Calculated properties

Calculations on a neutral Va_{Ni} center in GaNi₂V (P6₃/mmc, No. 194) (32-atom cell) with r²SCAN (remark: doubtful) yield a mean outward relaxation of the nearest neighbours around the defect of -0.128 Å and a max. displacement of host atoms of 1.128 Å.

With r²SCAN, we obtain for a neutral v_{Sb} center (site 1 of 4) in Al₂In₅Sb₇ (Imm2, No. 44) (28-atom cell) a mean outward relaxation of the nearest neighbours around the defect of -0.330 Å and a max. displacement of host atoms of 1.122 Å.

Calculations on a neutral P-on-As antisite (site 3 of 4) in Ga8P3As4Sb (Pm) (32-atom cell) with r²SCAN yield a mean outward relaxation of the nearest neighbours around the defect of -0.054 Å and a max. displacement of host atoms of 0.057 Å.

With r²SCAN, we obtain for a neutral Y vacancy in YSc7 (Fm-3m) (32-atom cell) a mean outward relaxation of the nearest neighbours around the defect of -0.018 Å and a max. displacement of host atoms of 0.029 Å.

With r²SCAN, we obtain for a neutral Sc_{Ga} center in SnGaRu₂Sc₄ (R3̄m, No. 166) (32-atom cell) a mean outward relaxation of the nearest neighbours around the defect of 0.075 Å and a max. displacement of host atoms of 0.076 Å.

Calculations on a neutral v_{Pd} center (12-fold site) in Pd₈YCaB₂ (P3̄1m, No. 162) (36-atom cell) with r²SCAN yield a mean outward relaxation of the nearest neighbours around the defect of 0.011 Å and a max. displacement of host atoms of 0.068 Å.

With PBEsol, we obtain for a neutral v_{I} center in KICl₂ (C2/c, No. 15) (32-atom cell) a mean outward relaxation of the nearest neighbours around the defect of 0.165 Å and a max. displacement of host atoms of 0.493 Å.

With r²SCAN, we obtain for a neutral P vacancy (site 3 of 3) in Y8P4Se3 (C2/m) (30-atom cell) a mean outward relaxation of the nearest neighbours around the defect of 0.073 Å and a max. displacement of host atoms of 0.094 Å.

With HSE06, we obtain for a neutral v_{O} center (site 3 of 3) in Al₄CaSrO₈ (Imm2, No. 44) (42-atom cell) a mean outward relaxation of the nearest neighbours around the defect of -0.121 Å and a max. displacement of host atoms of 0.162 Å.

Calculations on a neutral Ru vacancy in MgRu2Sn2 (P4/mbm) (30-atom cell) with r²SCAN yield a mean outward relaxation of the nearest neighbours around the defect of 0.000 Å and a max. displacement of host atoms of 0.114 Å.

With r²SCAN, we obtain for a neutral Mg_{P} center in Mg₂BaP₂ (I4/mmm, No. 139) (45-atom cell) a mean outward relaxation of the nearest neighbours around the defect of -0.067 Å and a max. displacement of host atoms of 0.284 Å.

With r²SCAN, we obtain for a neutral Si vacancy (site 3 of 3) in Zr2RhPt3Si4 (P-4m2) (40-atom cell) a mean outward relaxation of the nearest neighbours around the defect of -0.034 Å and a max. displacement of host atoms of 0.099 Å.

Calculations on a neutral O vacancy in Zn3GaO4 (I-42m) (32-atom cell) with r²SCAN yield a mean outward relaxation of the nearest neighbours around the defect of -0.268 Å and a max. displacement of host atoms of 0.429 Å.

Calculations on a neutral Cu_{Pd} center (site 2 of 2) in Sn₂Cu₃Pd₃ (Pmm2, No. 25) (32-atom cell) with r²SCAN yield a mean outward relaxation of the nearest neighbours around the defect of -0.031 Å and a max. displacement of host atoms of 0.100 Å.

Calculations on a neutral Nb_{Ti} center (site 2 of 4) in NbTi₃C₂N₂ (Pm, No. 6) (32-atom cell) with r²SCAN yield a mean outward relaxation of the nearest neighbours around the defect of 0.036 Å and a max. displacement of host atoms of 0.043 Å.

Calculations on a neutral v_{Mn} center in CoMnNbHf (F4̄3m, No. 216) (32-atom cell) with PBEsol yield a mean outward relaxation of the nearest neighbours around the defect of -0.048 Å and a max. displacement of host atoms of 0.116 Å.

With r²SCAN, we obtain for a neutral O vacancy (site 2 of 3) in NbTi3O8 (C2/m) (36-atom cell) a mean outward relaxation of the nearest neighbours around the defect of 0.271 Å and a max. displacement of host atoms of 0.335 Å.

With r²SCAN, we obtain for a neutral v_{B} center (site 3 of 3) in Fe₃B₇O₁₃Cl (R3c, No. 161) (48-atom cell) a mean outward relaxation of the nearest neighbours around the defect of 0.251 Å and a max. displacement of host atoms of 0.279 Å.

With r²SCAN, we obtain for a neutral v_{In} center in InCa₃O (Pm3̄m, No. 221) (35-atom cell) a mean outward relaxation of the nearest neighbours around the defect of 0.068 Å and a max. displacement of host atoms of 0.083 Å.

Calculations on a neutral Al_{Pt} center (site 1 of 3) in Al₃Pt₄Ca₂Si (P4̄m2, No. 115) (30-atom cell) with r²SCAN yield a mean outward relaxation of the nearest neighbours around the defect of 0.095 Å and a max. displacement of host atoms of 0.144 Å.

With r²SCAN, we obtain for a neutral v_{Mg} center (site 1 of 3) in Zn₂CdMg₃Te₆ (Cm, No. 8) (36-atom cell) a mean outward relaxation of the nearest neighbours around the defect of -0.157 Å and a max. displacement of host atoms of 0.338 Å.

Calculations on a neutral Rh vacancy (site 3 of 5) in ScZr3Rh12 (P4/mmm) (32-atom cell) with r²SCAN yield a mean outward relaxation of the nearest neighbours around the defect of -0.024 Å and a max. displacement of host atoms of 0.042 Å.

With HSE06, we obtain for a neutral v_{Sn} center in SnSrS₂ (Pmn2₁, No. 31) (32-atom cell) a mean outward relaxation of the nearest neighbours around the defect of 0.113 Å and a max. displacement of host atoms of 0.782 Å.

With r²SCAN, we obtain for a neutral v_{P} center (site 4 of 6) in Al₂InP₃ (P3m1, No. 156) (48-atom cell) a mean outward relaxation of the nearest neighbours around the defect of -0.143 Å and a max. displacement of host atoms of 0.386 Å.